Calculated properties

compound & system & theory & highest occupied level of the slab relative to the vacuum level before the reaction [eV] & E_LUMO of the slab vs. vacuum (before the step) [eV] & change in outward dipole moment per cell from the initial surface to the transition state [e Å] \\
\hline
(101) face of α-cristobalite (SiO2) bearing 4.9 single silanols (≡Si–OH) per square nanometre & reaction O-SiCl3* + H2 → O-SiHCl2* + HCl (co-reactant's ligand exchange; following O-H* + SiCl4 → O-SiCl3* + HCl; the grafted Si is bonded to one O of the surface), A_cell = 1.63 nm² & r2SCAN+rVV10 & -8.24 & -1.61 & 0.23 \\